Relaxed structures from a DFT study of interstitial Li at the C core of the basal 90° Shockley partial in SiC (P63mc)

They can include metastable forms and reference structures, such as a clean host or a free molecule. Learned potentials proposed many of the starting structures, and made any amorphous part.

The defect in the dipole's cell (C448LiSi448, charge -3), relaxed in r2SCAN:
897
Lattice="19.5527 -20.1928 -1.5565 17.7566 20.1928 1.5522 0 0 12.3107" pbc="T T T"
Si 8.949 -2.371 -0.122
C 17.563 -17.966 -0.019
Si 19.361 -17.347 -0.016
C 19.446 -15.45 -0.014
Si 15.935 -14.794 -0.013
Si 21.24 -14.83 -0.014
C 15.966 -12.904 -0.012
C 21.279 -12.923 -0.013
Si 14.204 -12.271 -0.01
Si 19.51 -12.291 -0.012
Si 24.851 -12.323 -0.016
C 14.203 -10.4 -0.009
C 19.519 -10.397 -0.011
C 24.864 -10.405 -0.012
Si 12.427 -9.782 -0.008
Si 17.742 -9.765 -0.009
Si 23.084 -9.763 -0.011
Si 28.43 -9.773 -0.012
C 12.413 -7.913 -0.009
C 17.723 -7.874 -0.008
C 23.076 -7.849 -0.008
C 28.438 -7.839 -0.007
Si 8.879 -7.337 -0.018
Si 14.171 -7.276 -0.007
Si 19.491 -7.243 -0.008
Si 24.858 -7.206 -0.007
Si 30.23 -7.214 -0.016
C 8.883 -5.494 -0.035
C 14.136 -5.404 -0.004
C 19.444 -5.354 -0.008
C 24.831 -5.291 -0.002
C 30.254 -5.294 -0.021
Si 10.639 -4.876 0
Si 5.394 -4.798 -0.017
Si 15.878 -4.745 -0.004
Si 21.208 -4.709 -0.009
Si 32.073 -4.694 -0.013
Si 26.618 -4.624 0.031
C 10.646 -3.051 0.013
C 5.447 -2.936 -0.026
C 15.792 -2.856 -0.002
C 21.103 -2.814 -0.013
C 32.15 -2.788 -0.019
Si 3.751 -2.224 -0.01
Si 14.001 -2.246 0.002
Si 19.284 -2.198 -0.01
Si 24.649 -2.119 0.012
Si 30.367 -2.111 -0.03
C 13.823 -0.361 0.01
C 3.874 -0.333 -0.022
C 19.098 -0.313 -0.015
C 35.974 -0.306 -0.015
C 26.566 -2.688 0.091
Si 5.723 0.248 0.051
Si 12 0.225 0.068
Si 27.17 0.539 0.37
C 8.041 -2.996 1.409
Si 9.351 0.17 1.36
Si 25.084 0.536 1.404
C 20.213 -17.981 1.526
C 22.11 -15.469 1.526
C 16.798 -15.432 1.524
Si 23.919 -14.865 1.525
Si 18.58 -14.811 1.523
C 13.323 -12.88 1.529
C 18.618 -12.913 1.525
C 23.949 -12.944 1.525
Si 16.854 -12.28 1.526
Si 22.177 -12.303 1.526
C 11.548 -10.406 1.533
C 16.858 -10.398 1.528
C 22.189 -10.398 1.528
C 27.538 -10.418 1.526
Si 9.771 -9.796 1.532
Si 15.083 -9.773 1.53
Si 20.408 -9.765 1.529
Si 25.76 -9.765 1.527
C 9.764 -7.936 1.525
C 15.065 -7.893 1.53
C 20.393 -7.864 1.531
C 25.761 -7.838 1.531
Si 11.529 -7.312 1.537
Si 16.825 -7.255 1.531
Si 22.168 -7.231 1.531
Si 27.547 -7.197 1.536
C 11.514 -5.46 1.544
C 6.247 -5.449 1.521
C 16.783 -5.373 1.532
C 22.124 -5.335 1.532
C 27.554 -5.274 1.547
Si 8.015 -4.841 1.484
Si 13.249 -4.784 1.539
Si 18.535 -4.728 1.531
Si 23.895 -4.68 1.534
Si 29.38 -4.662 1.532
C 2.861 -2.868 1.533
C 13.201 -2.901 1.546
C 18.438 -2.836 1.53
C 23.784 -2.785 1.536
C 29.448 -2.763 1.532
Si 6.331 -2.259 1.495
Si 11.429 -2.32 1.532
Si 16.638 -2.216 1.534
Si 21.949 -2.177 1.532
Si 33.104 -2.176 1.524
C 6.367 -0.472 1.506
C 1.288 -0.317 1.538
C 16.477 -0.33 1.525
C 21.71 -0.294 1.53
C 33.339 -0.283 1.497
Si 3.104 0.293 1.542
Si 14.676 0.291 1.53
Si 19.912 0.327 1.537
Si 35.142 0.334 1.518
Si 29.918 0.394 1.523
C 8.961 2.074 1.463
C 3.328 2.192 1.539
C 14.419 2.186 1.536
C 19.737 2.22 1.541
Si 10.761 2.728 1.529
Si 5.17 2.784 1.537
Si 16.174 2.826 1.539
Si 21.475 2.866 1.54
Si 31.851 2.895 1.541
C 10.689 4.646 1.536
C 5.236 4.698 1.537
C 16.082 4.718 1.542
C 21.402 4.751 1.546
C 31.916 4.781 1.542
Si 7.053 5.283 1.526
Si 12.467 5.304 1.541
Si 17.845 5.358 1.542
Si 28.425 5.463 1.549
C 7.074 7.219 1.535
C 12.443 7.221 1.542
C 17.803 7.253 1.544
C 28.425 7.326 1.545
Si 10.649 7.838 1.542
Si 16.014 7.869 1.543
Si 21.343 7.892 1.547
C 10.655 9.764 1.544
C 16.005 9.764 1.544
C 21.327 9.766 1.546
C 26.642 9.779 1.547
Si 14.225 10.396 1.545
Si 19.556 10.399 1.545
Si 24.866 10.392 1.546
C 14.245 12.304 1.547
C 19.565 12.286 1.545
C 24.863 12.254 1.543
Si 16.034 12.927 1.546
Si 21.342 12.906 1.544
C 16.082 14.82 1.547
C 21.373 14.778 1.542
Si 17.881 15.45 1.546
C 17.978 17.344 1.548
Si 16.237 17.993 1.546
Si 27.659 -2.096 1.607
C 11.268 -0.409 1.601
C 30.076 2.288 1.557
C 24.913 2.387 1.552
Si 26.662 2.994 1.601
C 26.665 4.849 1.574
Si 23.15 5.407 1.553
C 23.12 7.285 1.55
Si 26.65 7.923 1.553
C 28.149 -0.241 1.738
C 8.679 -0.588 2.85
C 8.88 -5.465 3.042
Si 8.769 -2.38 2.986
Si 24.688 -2.123 3.044
C 30.807 -0.251 3.013
C 24.42 -0.238 3.001
Si 5.759 0.224 3.037
Si 22.564 0.359 3.049
Si 32.55 0.36 3.049
Si 7.942 2.666 3.015
C 7.954 4.621 3.045
C 17.559 -17.964 3.06
Si 19.357 -17.344 3.061
C 19.443 -15.448 3.063
Si 15.945 -14.78 3.064
Si 21.238 -14.829 3.062
C 15.972 -12.895 3.066
C 21.277 -12.922 3.063
Si 14.206 -12.272 3.069
Si 19.509 -12.29 3.065
Si 24.854 -12.325 3.061
C 14.205 -10.401 3.07
C 19.518 -10.397 3.068
C 24.865 -10.405 3.065
Si 12.429 -9.784 3.072
Si 17.74 -9.766 3.069
Si 23.085 -9.763 3.066
Si 28.43 -9.772 3.067
C 12.418 -7.919 3.072
C 17.721 -7.875 3.071
C 23.077 -7.85 3.069
C 28.438 -7.838 3.075
Si 8.881 -7.317 3.058
Si 14.175 -7.279 3.07
Si 19.49 -7.244 3.07
Si 24.858 -7.207 3.069
Si 30.23 -7.214 3.076
C 14.146 -5.411 3.07
C 19.442 -5.355 3.072
C 24.833 -5.294 3.07
C 30.256 -5.295 3.083
Si 5.406 -4.788 3.066
Si 10.629 -4.808 3.074
Si 15.885 -4.746 3.073
Si 21.205 -4.711 3.071
Si 32.08 -4.702 3.073
Si 26.621 -4.627 3.076
C 5.479 -2.925 3.063
C 10.605 -2.946 3.083
C 15.812 -2.859 3.074
C 21.095 -2.819 3.071
C 32.17 -2.806 3.076
C 26.573 -2.692 3.079
Si 3.775 -2.227 3.068
Si 14.027 -2.242 3.084
Si 19.278 -2.201 3.074
Si 30.405 -2.115 3.068
C 13.919 -0.355 3.063
C 3.909 -0.34 3.087
C 19.074 -0.317 3.071
C 35.97 -0.304 3.07
Si 0.479 0.317 3.086
Si 12.138 0.274 3.134
Si 17.274 0.309 3.081
C 6.059 2.134 3.053
C 11.732 2.142 3.075
C 17.086 2.204 3.08
C 22.361 2.246 3.081
C 32.699 2.255 3.073
C 27.523 2.379 3.147
Si 2.481 2.819 3.085
Si 13.488 2.803 3.084
Si 18.833 2.843 3.079
Si 24.074 2.932 3.102
Si 34.477 2.87 3.072
Si 29.273 3.001 3.091
C 13.399 4.697 3.08
C 18.749 4.731 3.081
C 24.034 4.802 3.102
C 29.297 4.853 3.083
Si 9.757 5.251 3.075
Si 15.167 5.34 3.083
Si 20.505 5.376 3.084
Si 25.783 5.449 3.109
Si 31.067 5.44 3.081
C 9.757 7.196 3.079
C 15.128 7.243 3.083
C 20.466 7.263 3.085
C 25.77 7.314 3.095
Si 7.976 7.845 3.076
Si 13.331 7.851 3.084
Si 18.684 7.88 3.083
Si 23.994 7.911 3.089
Si 29.309 7.926 3.085
C 13.33 9.762 3.084
C 18.671 9.766 3.084
C 23.982 9.773 3.085
Si 11.549 10.409 3.083
Si 16.896 10.399 3.084
Si 22.21 10.398 3.084
C 11.563 12.337 3.086
C 16.912 12.296 3.084
C 22.213 12.274 3.082
Si 13.361 12.945 3.084
Si 18.695 12.922 3.084
Si 23.988 12.885 3.08
C 13.401 14.846 3.084
C 18.74 14.807 3.084
Si 20.53 15.438 3.083
Si 15.213 15.464 3.085
C 15.309 17.362 3.085
Si 18.89 17.982 3.088
Li 10.389 -0.932 3.248
Si 27.871 0.566 3.441
Si 8.346 0.143 4.466
Si 29.96 0.541 4.47
C 20.212 -17.978 4.598
Si 22.031 -17.366 4.598
C 22.109 -15.465 4.599
C 16.795 -15.433 4.602
Si 23.918 -14.863 4.595
Si 18.578 -14.81 4.602
C 13.32 -12.886 4.608
C 18.617 -12.912 4.604
C 23.949 -12.943 4.598
Si 16.854 -12.279 4.606
Si 22.177 -12.302 4.601
C 11.548 -10.405 4.61
C 16.858 -10.397 4.609
C 22.189 -10.397 4.605
C 27.537 -10.418 4.603
Si 9.772 -9.795 4.606
Si 15.082 -9.77 4.609
Si 20.409 -9.764 4.606
Si 25.76 -9.764 4.604
C 9.766 -7.936 4.596
C 15.064 -7.89 4.612
C 20.394 -7.862 4.609
C 25.759 -7.836 4.609
Si 11.527 -7.302 4.605
Si 16.824 -7.254 4.611
Si 22.171 -7.227 4.608
Si 27.542 -7.188 4.614
C 6.246 -5.46 4.603
C 11.515 -5.445 4.605
C 16.78 -5.373 4.615
C 22.13 -5.329 4.61
C 27.532 -5.25 4.626
Si 8.011 -4.853 4.587
Si 13.263 -4.792 4.613
Si 18.532 -4.727 4.613
Si 23.906 -4.673 4.607
Si 29.334 -4.612 4.608
C 8.03 -3.021 4.559
C 2.873 -2.864 4.615
C 13.239 -2.936 4.62
C 18.433 -2.836 4.615
C 23.817 -2.769 4.599
C 29.33 -2.635 4.603
Si 6.359 -2.267 4.597
Si 16.631 -2.217 4.622
Si 21.959 -2.175 4.603
Si 33.115 -2.177 4.606
C 11.494 -0.488 4.623
C 6.491 -0.389 4.612
C 1.324 -0.318 4.632
C 16.457 -0.332 4.631
C 21.71 -0.294 4.58
C 33.34 -0.284 4.603
Si 3.164 0.29 4.649
Si 14.642 0.279 4.648
Si 19.908 0.326 4.602
Si 35.14 0.336 4.611
Si 25.124 0.386 4.6
C 8.808 2.054 4.555
C 3.354 2.186 4.626
C 14.416 2.18 4.626
C 19.731 2.22 4.617
C 24.96 2.285 4.633
C 30.134 2.392 4.619
Si 10.693 2.622 4.605
Si 5.208 2.752 4.62
Si 16.17 2.82 4.623
Si 21.468 2.866 4.618
Si 31.884 2.938 4.614
C 10.662 4.597 4.612
C 5.251 4.676 4.618
C 16.082 4.714 4.621
C 21.399 4.752 4.622
C 31.935 4.811 4.617
Si 7.065 5.268 4.6
Si 12.45 5.279 4.619
Si 17.845 5.356 4.622
Si 23.143 5.42 4.629
Si 28.425 5.452 4.632
C 7.077 7.211 4.611
C 12.436 7.209 4.62
C 17.803 7.252 4.622
C 23.116 7.293 4.627
C 28.425 7.319 4.626
Si 10.649 7.838 4.617
Si 16.015 7.869 4.622
Si 21.34 7.895 4.624
Si 26.651 7.923 4.63
C 10.655 9.764 4.621
C 16.006 9.765 4.623
C 21.326 9.769 4.622
C 26.642 9.78 4.623
Si 14.226 10.399 4.622
Si 19.556 10.401 4.622
Si 24.868 10.397 4.622
C 14.245 12.307 4.623
C 19.566 12.288 4.622
C 24.866 12.262 4.618
Si 16.035 12.929 4.623
Si 21.344 12.91 4.621
C 16.084 14.822 4.623
C 21.38 14.784 4.621
Si 17.883 15.452 4.624
C 17.982 17.347 4.628
Si 16.238 17.993 4.626
Si 11.488 -2.305 4.662
Si 27.381 -2.068 4.673
Si 26.668 2.976 4.675
C 26.663 4.836 4.65
C 26.897 -0.235 4.799
C 8.855 -0.566 5.991
C 17.56 -17.964 6.132
Si 19.356 -17.342 6.134
C 19.443 -15.446 6.138
Si 15.935 -14.794 6.142
Si 21.237 -14.826 6.137
C 15.966 -12.903 6.144
C 21.277 -12.92 6.14
Si 14.203 -12.27 6.145
Si 19.509 -12.289 6.142
Si 24.851 -12.32 6.137
C 14.202 -10.399 6.147
C 19.518 -10.396 6.145
C 24.864 -10.403 6.142
Si 12.426 -9.78 6.148
Si 17.741 -9.764 6.147
Si 23.083 -9.762 6.144
Si 28.43 -9.773 6.142
C 12.412 -7.911 6.148
C 17.722 -7.873 6.15
C 23.076 -7.849 6.147
C 28.438 -7.839 6.148
Si 8.883 -7.335 6.134
Si 19.491 -7.242 6.149
Si 24.858 -7.205 6.148
Si 30.23 -7.214 6.139
C 8.888 -5.495 6.12
C 30.253 -5.295 6.134
Si 5.406 -4.797 6.141
Si 10.633 -4.829 6.145
Si 21.206 -4.709 6.148
Si 32.073 -4.694 6.142
C 5.478 -2.919 6.145
C 21.1 -2.814 6.146
C 32.148 -2.788 6.135
Si 8.875 -2.333 6.074
Si 30.366 -2.111 6.124
C 24.242 -0.264 6.104
C 35.982 -0.305 6.142
C 30.625 -0.217 6.076
Si 22.5 0.35 6.129
Si 32.479 0.371 6.119
Si 7.962 2.685 6.124
C 7.957 4.632 6.143
Si 9.76 5.256 6.147
Si 14.171 -7.275 6.153
C 14.138 -5.407 6.161
C 19.443 -5.353 6.151
C 24.831 -5.291 6.153
Si 15.878 -4.744 6.156
Si 26.618 -4.624 6.186
C 10.624 -2.986 6.154
C 15.797 -2.857 6.165
C 26.565 -2.688 6.246
Si 3.779 -2.23 6.162
Si 14.006 -2.239 6.17
Si 19.279 -2.199 6.153
Si 24.648 -2.119 6.167
C 13.834 -0.36 6.207
C 4.018 -0.347 6.212
C 19.084 -0.313 6.156
Si 11.974 0.216 6.174
Si 0.477 0.32 6.154
Si 17.268 0.309 6.173
C 6.097 2.127 6.185
C 11.697 2.121 6.158
C 17.083 2.203 6.165
C 22.352 2.246 6.152
C 32.685 2.257 6.151
C 27.514 2.356 6.226
Si 13.463 2.778 6.159
Si 18.832 2.84 6.16
Si 24.068 2.936 6.155
Si 34.47 2.868 6.151
Si 29.266 2.95 6.174
C 13.389 4.682 6.158
C 18.749 4.729 6.161
C 24.031 4.804 6.16
C 29.291 4.822 6.169
Si 15.16 5.332 6.158
Si 20.504 5.374 6.162
Si 25.783 5.448 6.182
Si 31.06 5.429 6.159
C 9.758 7.199 6.155
C 15.126 7.237 6.159
C 20.466 7.263 6.162
C 25.77 7.313 6.171
Si 7.976 7.845 6.151
Si 13.331 7.849 6.157
Si 18.684 7.879 6.162
Si 23.994 7.91 6.166
Si 29.309 7.928 6.163
C 13.331 9.759 6.159
C 18.671 9.765 6.161
C 23.982 9.774 6.161
Si 11.551 10.404 6.16
Si 16.896 10.399 6.162
Si 22.209 10.397 6.161
C 11.569 12.325 6.164
C 16.913 12.296 6.162
C 22.212 12.271 6.16
Si 13.363 12.942 6.164
Si 18.696 12.922 6.161
Si 23.987 12.88 6.158
C 13.408 14.843 6.166
C 18.743 14.808 6.162
Si 20.535 15.44 6.161
Si 15.216 15.463 6.164
C 15.316 17.36 6.165
Si 18.901 17.982 6.168
Si 5.954 0.213 6.254
Si 27.17 0.539 6.524
Si 9.31 0.192 7.492
C 8.043 -3.074 7.607
C 33.334 -0.282 7.648
Si 25.085 0.536 7.558
C 8.96 2.106 7.639
C 20.204 -17.977 7.672
Si 22.021 -17.362 7.673
C 22.106 -15.461 7.675
C 16.798 -15.431 7.679
Si 23.914 -14.856 7.672
Si 18.579 -14.81 7.678
C 13.323 -12.88 7.685
C 18.618 -12.912 7.681
C 23.947 -12.939 7.676
Si 16.854 -12.28 7.682
Si 22.176 -12.3 7.679
C 11.547 -10.407 7.687
C 16.858 -10.397 7.684
C 22.188 -10.396 7.683
C 27.537 -10.416 7.681
Si 9.771 -9.797 7.686
Si 15.082 -9.772 7.687
Si 20.408 -9.764 7.684
Si 25.759 -9.764 7.682
C 9.763 -7.938 7.68
C 15.065 -7.892 7.689
C 20.393 -7.864 7.687
C 25.76 -7.838 7.686
Si 11.523 -7.303 7.688
Si 16.824 -7.254 7.689
Si 22.168 -7.23 7.686
Si 27.546 -7.197 7.691
C 6.241 -5.466 7.681
C 11.501 -5.444 7.692
C 16.779 -5.371 7.693
C 22.124 -5.334 7.688
C 27.554 -5.274 7.702
Si 8.017 -4.886 7.653
Si 13.234 -4.769 7.691
Si 18.531 -4.726 7.691
Si 23.895 -4.68 7.69
Si 29.38 -4.662 7.687
C 2.864 -2.874 7.691
C 13.162 -2.886 7.702
C 18.429 -2.834 7.693
C 23.784 -2.785 7.692
C 29.447 -2.763 7.687
Si 6.364 -2.357 7.703
Si 11.37 -2.278 7.694
Si 16.623 -2.213 7.702
Si 21.949 -2.177 7.689
Si 33.102 -2.176 7.677
C 11.144 -0.407 7.748
C 1.306 -0.318 7.692
C 16.429 -0.328 7.721
C 21.711 -0.294 7.686
Si 3.128 0.297 7.699
Si 14.592 0.282 7.743
Si 19.912 0.328 7.697
Si 35.134 0.336 7.666
Si 29.917 0.394 7.678
C 3.334 2.194 7.694
C 14.396 2.178 7.712
C 19.737 2.221 7.697
C 30.076 2.289 7.712
C 24.913 2.387 7.706
Si 10.746 2.736 7.686
Si 5.178 2.778 7.691
Si 16.158 2.818 7.703
Si 21.476 2.866 7.695
Si 31.851 2.895 7.696
C 5.241 4.692 7.69
C 10.69 4.653 7.694
C 16.075 4.712 7.699
C 21.402 4.751 7.701
C 26.665 4.849 7.729
C 31.915 4.781 7.697
Si 7.055 5.289 7.674
Si 12.466 5.302 7.696
Si 17.84 5.354 7.699
Si 23.15 5.408 7.708
Si 28.425 5.463 7.704
C 7.074 7.222 7.689
C 12.444 7.22 7.698
C 17.8 7.25 7.699
C 23.12 7.285 7.705
C 28.425 7.326 7.701
Si 10.651 7.838 7.696
Si 16.011 7.866 7.699
Si 21.342 7.891 7.701
Si 26.651 7.924 7.707
C 10.655 9.764 7.699
C 16.005 9.762 7.7
C 21.327 9.765 7.699
C 26.643 9.781 7.7
Si 14.225 10.396 7.7
Si 19.556 10.399 7.7
Si 24.867 10.394 7.7
C 14.245 12.304 7.702
C 19.567 12.287 7.7
C 24.864 12.256 7.696
Si 16.035 12.927 7.701
Si 21.344 12.907 7.699
C 16.084 14.82 7.702
C 21.38 14.782 7.699
Si 17.883 15.45 7.701
C 17.983 17.343 7.703
Si 16.241 17.993 7.701
Si 27.658 -2.096 7.762
Si 26.663 2.994 7.756
C 6.698 -0.531 7.946
C 28.148 -0.241 7.893
C 8.252 -0.536 8.793
Si 8.78 -2.355 9.121
C 17.557 -17.965 9.214
Si 19.354 -17.344 9.214
C 19.442 -15.448 9.217
Si 15.945 -14.781 9.22
Si 21.236 -14.826 9.216
C 15.973 -12.896 9.222
C 21.277 -12.92 9.218
Si 14.206 -12.272 9.225
Si 19.509 -12.29 9.221
Si 24.852 -12.322 9.216
C 14.204 -10.401 9.226
C 19.518 -10.397 9.223
C 24.864 -10.404 9.221
Si 12.428 -9.784 9.224
Si 17.74 -9.766 9.224
Si 23.084 -9.763 9.222
Si 28.429 -9.772 9.223
C 12.415 -7.918 9.222
C 17.722 -7.875 9.227
C 23.077 -7.849 9.224
C 28.438 -7.838 9.231
Si 8.88 -7.334 9.219
Si 14.17 -7.273 9.225
Si 19.49 -7.243 9.226
Si 24.859 -7.207 9.225
Si 30.23 -7.214 9.231
C 8.875 -5.489 9.209
C 14.133 -5.4 9.227
C 19.442 -5.354 9.228
C 24.834 -5.294 9.225
C 30.255 -5.295 9.239
Si 5.398 -4.813 9.229
Si 10.608 -4.816 9.221
Si 15.873 -4.741 9.23
Si 21.205 -4.711 9.227
Si 32.08 -4.702 9.228
Si 26.622 -4.627 9.231
C 5.464 -2.946 9.239
C 10.562 -2.933 9.234
C 15.777 -2.851 9.236
C 21.094 -2.818 9.227
C 32.169 -2.806 9.23
C 26.574 -2.693 9.234
Si 3.76 -2.246 9.232
Si 13.974 -2.24 9.243
Si 19.277 -2.199 9.23
Si 24.69 -2.122 9.199
Si 30.404 -2.115 9.223
C 3.917 -0.349 9.244
C 19.074 -0.315 9.229
C 30.806 -0.251 9.168
C 35.955 -0.303 9.213
C 24.424 -0.238 9.155
Si 0.455 0.322 9.222
Si 17.272 0.312 9.24
Si 22.57 0.36 9.203
Si 32.548 0.36 9.202
C 6.044 2.131 9.224
C 17.087 2.206 9.237
C 22.364 2.247 9.236
C 32.698 2.255 9.228
Si 7.932 2.703 9.161
Si 13.454 2.773 9.249
Si 18.834 2.844 9.234
Si 34.475 2.87 9.225
Si 29.273 3.001 9.247
C 7.945 4.638 9.202
C 13.38 4.678 9.239
C 18.749 4.732 9.237
C 29.297 4.853 9.238
Si 9.753 5.261 9.227
Si 15.156 5.329 9.239
Si 20.504 5.376 9.239
Si 31.067 5.439 9.236
C 9.755 7.2 9.235
C 15.123 7.236 9.239
C 20.466 7.263 9.24
C 25.771 7.314 9.249
Si 7.974 7.848 9.231
Si 13.329 7.851 9.239
Si 18.684 7.879 9.238
Si 23.995 7.91 9.244
Si 29.309 7.926 9.241
C 13.329 9.761 9.24
C 18.67 9.764 9.238
C 23.982 9.772 9.239
Si 11.549 10.408 9.239
Si 16.896 10.397 9.238
Si 22.208 10.394 9.238
C 11.563 12.336 9.241
C 16.912 12.295 9.239
C 22.209 12.267 9.238
Si 13.36 12.945 9.239
Si 18.695 12.919 9.239
Si 23.984 12.873 9.235
C 13.401 14.846 9.239
C 18.741 14.805 9.24
Si 20.53 15.432 9.239
Si 15.211 15.464 9.239
C 15.307 17.361 9.236
Si 18.893 17.98 9.241
C 13.72 -0.362 9.296
Si 5.725 0.231 9.299
Si 11.815 0.216 9.334
C 11.669 2.12 9.258
C 27.523 2.378 9.303
Si 24.075 2.932 9.256
C 24.034 4.803 9.257
Si 25.784 5.45 9.263
Si 27.872 0.565 9.597
Si 8.272 0.191 10.559
Si 29.962 0.541 10.626
Si 8.009 -4.855 10.74
C 8.034 -3.003 10.709
C 21.718 -0.294 10.731
C 8.774 2.067 10.702
C 20.207 -17.98 10.752
Si 22.023 -17.366 10.754
C 22.107 -15.464 10.754
C 16.797 -15.434 10.758
Si 23.913 -14.857 10.753
Si 18.58 -14.812 10.759
C 13.32 -12.887 10.764
C 18.618 -12.913 10.76
C 23.947 -12.939 10.754
Si 16.854 -12.28 10.762
Si 22.176 -12.301 10.758
C 11.549 -10.407 10.764
C 16.857 -10.397 10.764
C 22.189 -10.397 10.761
C 27.536 -10.418 10.759
Si 9.771 -9.8 10.764
Si 15.082 -9.77 10.763
Si 20.409 -9.764 10.762
Si 25.759 -9.764 10.761
C 9.764 -7.944 10.757
C 15.063 -7.889 10.764
C 20.395 -7.863 10.764
C 25.759 -7.836 10.764
Si 11.525 -7.311 10.756
Si 16.824 -7.253 10.765
Si 22.171 -7.228 10.763
Si 27.542 -7.188 10.77
C 6.246 -5.466 10.762
C 11.505 -5.453 10.753
C 16.778 -5.371 10.766
C 22.131 -5.329 10.764
C 27.532 -5.25 10.781
Si 13.243 -4.787 10.768
Si 18.531 -4.726 10.766
Si 23.907 -4.674 10.763
Si 29.335 -4.612 10.764
C 2.849 -2.872 10.763
C 13.178 -2.91 10.777
C 18.427 -2.835 10.767
C 23.82 -2.769 10.754
C 29.331 -2.635 10.759
Si 11.394 -2.352 10.798
Si 6.34 -2.291 10.781
Si 16.622 -2.214 10.77
Si 21.963 -2.175 10.757
Si 33.114 -2.177 10.76
Si 27.382 -2.068 10.829
C 6.494 -0.4 10.846
C 1.273 -0.317 10.758
C 16.438 -0.328 10.773
C 33.337 -0.284 10.757
Si 3.079 0.303 10.768
Si 14.616 0.286 10.785
Si 19.92 0.329 10.751
Si 35.136 0.335 10.763
Si 25.125 0.386 10.756
C 3.326 2.197 10.765
C 14.415 2.182 10.777
C 19.736 2.221 10.769
C 24.961 2.285 10.788
C 30.135 2.391 10.775
Si 10.672 2.661 10.772
Si 5.173 2.786 10.772
Si 16.171 2.823 10.774
Si 21.471 2.867 10.771
Si 31.886 2.937 10.77
Si 26.669 2.976 10.831
C 10.65 4.609 10.774
C 5.238 4.696 10.766
C 16.08 4.715 10.776
C 21.4 4.753 10.777
C 26.663 4.836 10.805
C 31.935 4.81 10.773
Si 7.056 5.278 10.758
Si 12.446 5.282 10.775
Si 17.844 5.357 10.776
Si 23.144 5.42 10.783
Si 28.425 5.452 10.787
C 7.075 7.215 10.768
C 12.433 7.209 10.776
C 17.802 7.252 10.777
C 23.117 7.293 10.782
C 28.425 7.318 10.781
Si 10.647 7.84 10.774
Si 16.013 7.867 10.776
Si 21.341 7.894 10.779
Si 26.651 7.921 10.786
C 10.654 9.765 10.777
C 16.005 9.763 10.777
C 21.325 9.767 10.778
C 26.643 9.777 10.779
Si 14.225 10.398 10.777
Si 19.555 10.398 10.777
Si 24.866 10.391 10.778
C 14.244 12.307 10.778
C 19.564 12.284 10.778
C 24.863 12.253 10.774
Si 16.034 12.928 10.778
Si 21.341 12.902 10.777
C 16.081 14.82 10.777
C 21.374 14.775 10.778
Si 17.879 15.45 10.777
C 17.973 17.344 10.776
Si 16.231 17.993 10.775
C 11.01 -0.528 11.005
C 26.897 -0.235 10.955
C 9.441 -0.556 11.773
C 30.627 -0.218 12.233
C 24.243 -0.264 12.26
Si 0.464 0.319 12.307
Si 17.29 0.313 12.301
Si 22.502 0.35 12.284
Si 32.482 0.37 12.276
C 11.702 2.119 12.301
C 6.037 2.152 12.313
C 17.092 2.207 12.31
C 22.353 2.246 12.307
C 32.687 2.256 12.307
Si 7.922 2.678 12.284
Si 13.473 2.788 12.308
Si 18.839 2.843 12.311
Si 24.069 2.936 12.31
Si 29.266 2.95 12.33
Si 34.472 2.866 12.308
C 7.946 4.626 12.3
C 13.388 4.687 12.312
C 18.751 4.732 12.314
C 24.031 4.804 12.315
C 29.291 4.822 12.324
Si 9.75 5.258 12.311
Si 15.162 5.335 12.313
Si 20.506 5.376 12.316
Si 25.784 5.447 12.338
Si 31.061 5.428 12.314
C 9.754 7.199 12.312
C 15.125 7.239 12.315
C 20.467 7.263 12.318
C 25.77 7.312 12.326
Si 7.973 7.847 12.31
Si 13.331 7.85 12.313
Si 18.685 7.88 12.316
Si 23.994 7.909 12.322
Si 29.309 7.927 12.318
C 13.331 9.76 12.315
C 18.67 9.765 12.316
C 23.982 9.771 12.318
Si 11.551 10.404 12.316
Si 16.895 10.398 12.316
Si 22.209 10.395 12.317
C 11.569 12.325 12.319
C 16.911 12.295 12.317
C 22.211 12.269 12.316
Si 13.363 12.942 12.319
Si 18.693 12.92 12.317
Si 23.987 12.874 12.314
C 13.407 14.843 12.321
C 18.736 14.805 12.316
Si 20.524 15.433 12.316
Si 15.214 15.463 12.318
C 15.314 17.36 12.318
Si 18.881 17.981 12.315
C 27.513 2.356 12.382
